First-principles data

1. substitutional Zr on the Al site at the 180° domain wall lying in the (10-10) plane of wurtzite AlN, inversion domain boundary of zigzag IDB* type, charge state +1, wall area per defect 93 Å², wall advancing as a flat plane: r²SCAN on r²SCAN+rVV10 geometries (remark: not checked against measurements; uncorrected for its images' field, which can attract the wall) activation energy of the single wall step that crosses the defect, taken in the easier direction 2.838 eV, energy barrier for the domain wall to step through the defect in the harder direction 2.845 eV, overall energy barrier for the domain wall to pass the defect, easier direction 3.180 eV, highest overall energy barrier for domain-wall motion past the defect in the harder direction 3.187 eV
2. Ta in place of Li at the 180° domain wall on (11-20) in R3c LiTaO3, the Y wall, charge +4, defect at (0.25, 0.25, 0.25) of the non-polar parent's rhombohedral cell, one defect per 81 Å² of wall: LDA on r²SCAN+rVV10 geometries (remark: not checked against measurements; the periodic cell distorts the wall's potential step; uncorrected for its images' field, which can attract the wall) activation energy of the single wall step that crosses the defect, taken in the easier direction 1.065 eV, energy barrier for the domain wall to step through the defect in the harder direction 1.091 eV, overall energy barrier for the domain wall to pass the defect, easier direction 1.103 eV, highest overall energy barrier for domain-wall motion past the defect in the harder direction 1.137 eV
3. proton forming a bond with one N atom in the 180° (10-10) domain wall of wurtzite-structured AlN, inversion domain boundary of zigzag IDB* type, charge state +1, wall area per defect 185 Å², wall advancing as a flat plane: r²SCAN+rVV10 (remark: not checked against measurements; the path didn't fully converge; uncorrected for its images' field, which can attract the wall) activation energy of the single wall step that crosses the defect, taken in the easier direction 5.055 eV, energy barrier for the domain wall to step through the defect in the harder direction 5.798 eV, overall energy barrier for the domain wall to pass the defect, easier direction 6.593 eV, highest overall energy barrier for domain-wall motion past the defect in the harder direction 6.693 eV
4. substitutional Hf on the Al site at the 180° domain wall lying in the (21-30) plane of wurtzite AlN, IDB*, 1 kink/2½ cells, kinks shift with the DW step, ε_biaxial = -2% ⊥ polar axis, q = +1, 1 defect/81 Å² of DW: LDA on r²SCAN+rVV10 geometries (remark: not checked against measurements; uncorrected for its images' field, which can attract the wall) activation energy of the single wall step that crosses the defect, taken in the easier direction 0.934 eV, energy barrier for the domain wall to step through the defect in the harder direction 0.946 eV, overall energy barrier for the domain wall to pass the defect, easier direction 1.299 eV, highest overall energy barrier for domain-wall motion past the defect in the harder direction 1.321 eV
5. substitutional Yb on the Al site at the 180° domain wall lying in the (11-20) plane of wurtzite AlN, armchair-type IDB, defect with net charge 0e, defect coverage of one per 107 Å², planar wall displacement: PBEsol on r²SCAN+rVV10 geometries (remark: not checked against measurements) activation energy of the single wall step that crosses the defect, taken in the easier direction 1.692 eV, energy barrier for the domain wall to step through the defect in the harder direction 1.692 eV, overall energy barrier for the domain wall to pass the defect, easier direction 1.952 eV, highest overall energy barrier for domain-wall motion past the defect in the harder direction 1.952 eV, barrier to domain-wall motion in the defect-free reference, same wall area 1.873 eV
6. a vacancy of O at the 180° domain wall on (010) in polar orthorhombic (Pca21) HfO2, with the tetragonal pattern reversed and the polar layers in register, which is locally Pbca, charge +1, defect at (0.25, 0.25, 0.25) of the non-polar parent's cell, 4-fold O site, one defect per 53 Å² of wall, wall moving with oxygen crossing the cation plane: LDA on r²SCAN+rVV10 geometries (remark: not checked against measurements; uncorrected for its images' field, which can attract the wall) activation energy of the single wall step that crosses the defect, taken in the easier direction 1.006 eV, energy barrier for the domain wall to step through the defect in the harder direction 1.029 eV, overall energy barrier for the domain wall to pass the defect, easier direction 1.048 eV, highest overall energy barrier for domain-wall motion past the defect in the harder direction 1.048 eV
7. La impurity replacing Hf at the 180° DW on (010) in the polar o-phase (Pca2_1) of Hf0.5Zr0.5O2, with the tetragonal pattern reversed and the polar layers in register, which is locally Pbca, cations ordered in planes that alternate along c, at +1% biaxial strain across the polar axis, charge -1, defect at (0, 0, 0) of the non-polar parent's cell, one defect per 53 Å² of wall, wall moving with oxygen crossing the cation plane: PBEsol on r²SCAN+rVV10 geometries (remark: not checked against measurements; uncorrected for its images' field, which can attract the wall) activation energy of the single wall step that crosses the defect, taken in the easier direction 0.760 eV, energy barrier for the domain wall to step through the defect in the harder direction 0.832 eV, overall energy barrier for the domain wall to pass the defect, easier direction 0.848 eV, highest overall energy barrier for domain-wall motion past the defect in the harder direction 0.928 eV
8. substitutional Sr on the Al site at the 180° domain wall lying in the (11-20) plane of wurtzite AlN, armchair-type IDB, defect with net charge -1e, defect coverage of one per 107 Å², planar wall displacement: PBEsol on r²SCAN+rVV10 geometries (remark: not checked against measurements; uncorrected for its images' field, which can attract the wall) activation energy of the single wall step that crosses the defect, taken in the easier direction 1.763 eV, energy barrier for the domain wall to step through the defect in the harder direction 1.763 eV, overall energy barrier for the domain wall to pass the defect, easier direction 2.143 eV, highest overall energy barrier for domain-wall motion past the defect in the harder direction 2.143 eV
9. tetragonal PbTiO3 with N replacing O at the 180° domain wall on (100), a and b locked to those of SrTiO3, defect with q = -1 at (0.5, 0.5, 0) (non-polar parent cell, fractional), A_wall = 65 Å² per defect, flat-wall switching path: PBEsol on r²SCAN+rVV10 geometries (remark: not checked against measurements; uncorrected for its images' field, which can attract the wall) activation energy of the single wall step that crosses the defect, taken in the easier direction 0.222 eV, energy barrier for the domain wall to step through the defect in the harder direction 0.223 eV, overall energy barrier for the domain wall to pass the defect, easier direction 0.464 eV, highest overall energy barrier for domain-wall motion past the defect in the harder direction 0.465 eV
10. a proton bound to O at the 180° domain wall on (100) in polar orthorhombic (Pca21) HfO2, with the tetragonal pattern reversed and the polar layers in register, charge +1, defect at (0.25, 0.75, 0.25) of the non-polar parent's cell, 3-fold O site, one defect per 51 Å² of wall, wall moving with oxygen crossing the cation plane: r²SCAN+rVV10 (remark: not checked against measurements; uncorrected for its images' field, which can attract the wall) activation energy of the single wall step that crosses the defect, taken in the easier direction 0.005 eV, energy barrier for the domain wall to step through the defect in the harder direction 0.222 eV, overall energy barrier for the domain wall to pass the defect, easier direction 0.452 eV, highest overall energy barrier for domain-wall motion past the defect in the harder direction 0.461 eV
11. P in place of N at the 180° domain wall on (21-30) in wurtzite AlN, an IDB* with a kink every 2½ cells, whose step moves those kinks, charge 0, one defect per 82 Å² of wall: r²SCAN+rVV10 (remark: not checked against measurements) activation energy of the single wall step that crosses the defect, taken in the easier direction 0.834 eV, energy barrier for the domain wall to step through the defect in the harder direction 0.848 eV, overall energy barrier for the domain wall to pass the defect, easier direction 1.256 eV, highest overall energy barrier for domain-wall motion past the defect in the harder direction 1.298 eV, barrier to domain-wall motion in the defect-free reference, same wall area 1.025 eV
12. Y impurity replacing Hf at the 180° DW on (100) in the polar o-phase (Pca2_1) of HfO2, with the tetragonal pattern reversed and the polar layers in register, charge -1, defect at (0, 0, 0) of the non-polar parent's cell, one defect per 51 Å² of wall, wall moving with oxygen crossing the cation plane: PBEsol on r²SCAN+rVV10 geometries (remark: not checked against measurements; uncorrected for its images' field, which can attract the wall) activation energy of the single wall step that crosses the defect, taken in the easier direction 0.046 eV, energy barrier for the domain wall to step through the defect in the harder direction 0.204 eV, overall energy barrier for the domain wall to pass the defect, easier direction 0.255 eV, highest overall energy barrier for domain-wall motion past the defect in the harder direction 0.271 eV